Q: What does PBEsol give for wurtzite-type BeO with zinc substituted on 33.3% of the cation sites (fully relaxed, single Be$_{32}$Zn$_{16}$O$_{48}$ SQS) (remark: not checked against measurements)?
A: The √(C$_{33}$^D/ρ) is 8.85 km/s.

Q: What does LAK ΔSCF on r2SCAN geometries give for an Al atom (bonded to 4 O at 1.77 to 1.82 Å; 2.1 Å from the defect's centre; 2.5 Å into the amorphous Al2O3 from the electrode's outer plane) at an O vacancy (3.9 Å into the amorphous Al2O3 from the electrode's outer plane) in a stack of Mo(110)/a-Al$_2$O$_3$/Mo(110) (+6.2 O/nm²) (remark: atoms' shifts narrowly missed their lab check; one small model of the interface; the stack has a lower, rebuilt form; includes a wider rearrangement of the stack; the shift's zero is unsure by a few tenths of an eV; the frozen core made Al's shifts 12% off in test molecules)?
A: The E$_B$(Al 2p) − ⟨E$_B$⟩(Al 2p in defect-free amorphous Al$_2$O$_3$, 3–5.5 Å from the metal) is -0.61 eV.

Task: estimate the r2SCAN+rVV10 result for gold (100) surface, bare before adsorption, with 5.9 × 10¹⁴ Br atoms/cm² adsorbed (A = 1.34 nm² per surface cell) (remark: this method missed its lab check on level shifts).
Answer: E$_{vac}$ − E$_F$ 5.91 eV and work-function difference, modified minus unmodified surface 0.78 eV

Task: estimate the HSE06 result for the Fe$_\text{i}$ defect in 4H-silicon carbide (4H, q = +1, S = 3/2, approx. C_3v).
Answer: sum of C atomic spin populations 0.26 electrons, sum of Fe atomic spin populations 2.60 electrons and sum of Si atomic spin populations 0.14 electrons

Task: estimate the r²SCAN result for a Ga atom (bonded to 4 O; 3.60 Å from the defect) at an O vacancy holding one H (charge -1; as H on metal; the missing O was bonded to 3 In and 1 Ga; nearest metals In at 2.0 Å, Ga at 2.1 Å, In at 2.2 Å, In at 2.4 Å and Ga at 3.2 Å) in a-In-Ga-O (cation ratio In:Ga = 1:1) (remark: such values missed their lab check; a learned potential made the glass; it may ionize in a larger cell; metals trap two of the electrons, and in HSE06 such forms are almost never as stable as charge +1).
Answer: ⁷¹Ga QCC (C_Q) 18.4 MHz and EFG tensor asymmetry 0.28

Q: What does ωB97M-V without VV10//ωB97X-D3(BJ) give for gaseous AlCl(OSiMe3) (name: chloro(trimethylsiloxo)aluminium) (remark: not checked against measurements)?
A: The rotationally averaged electronic polarisability in the static limit is 16.3 Å^3.

Task: estimate the HSE06 on r2SCAN+rVV10 geometries result for w-AlN:Sc with Sc at 50% of cation sites, located in every other (0001) cation plane (Al$_{24}$Sc$_{24}$N$_{48}$ cell at its equilibrium lattice parameters) (remark: this method missed its lab check).
Answer: calculated band gap (counting any defect levels) 4.51 eV

Task: estimate the PBE0-D3(BJ)//ωB97X-D3(BJ) result for the gas-phase ion-pair formation e⁻ + Si(NMe2)2(OMe) → Si(NMe2)2⁺ + OCH3⁻ + e⁻ (remark: not checked against measurements).
Answer: reaction threshold energy from thermochemistry at 0 K 8.82 eV

Q: What does r2SCAN-D4//ωB97X-D3(BJ) give for gaseous ReCl5 (remark: the singlet is spin-contaminated, so the true gap may be twice this; strong spin-orbit coupling is left out)?
A: The S–T gap (E$_{singlet}$ − E$_{triplet}$) is 32.7 kJ mol⁻¹.

Task: estimate the transition-state theory on r2SCAN+rVV10 result for (tert-butyl)(dimethylamino)dimethylsilane adsorbed on bare (111) face of copper (slab cell with a surface area of 0.88 nm²).
Answer: E$_a$(molecular desorption, 250 °C) in the Arrhenius rate law 0.84 eV, log10 of the desorption prefactor of the molecularly adsorbed species in s⁻¹ at 250 °C 17.4, lg(k$_{des}$/s⁻¹), molecular desorption, T = 150 °C 7.3, lg(k$_{des}$/s⁻¹), molecular desorption, T = 250 °C 9.3, lg(k$_{des}$/s⁻¹), molecular desorption, T = 350 °C 10.5 and lg(k$_{des}$/s⁻¹), molecular desorption, T = 450 °C 11.5

Q: What does harmonic transition-state theory on RPBE//rev-vdW-DF2 give for the reaction N2H4* → 2 NH2* on Ru(0001) precovered with 9.8 NH per nm² (1.02 nm² cell) (remark: the barrier may be too high, as the path starts above the reactants' lowest state; the layer rearranges into a higher form than its reference, and a lower one may exist; any barrier to entering the layer is left out)?
A: The log10(reaction probability per collision from the gas) at 300 °C, site blocking by the layer ignored is -13.2.

Task: estimate the r2SCAN + Boltzmann transport with a constant mean free path result for α-MoSi2 [I4/mmm] (r2SCAN structure) (remark: this method missed its lab check; the bands' parts of the mean Hall coefficient nearly cancel, so unequal scattering could change even its sign).
Answer: low-field ordinary Hall constant at 295 K for a field applied along the a direction (positive if hole-like) -15.3 ×10⁻¹⁰ m³/C, ordinary Hall resistivity per unit field ρ$_H$/B at 295 K for weak B along c (negative for electron-like conduction) 46.5 ×10⁻¹⁰ m³/C and orientation-averaged normal Hall coefficient at 295 K (low field, negative for n-type conduction) 5.31 ×10⁻¹⁰ m³/C